Calculated properties

r²SCAN gives the (30-37) symmetric tilt grain boundary about the [1-210] axis in hcp Ru a shortest Ru-Ru distance of 2.44 Å.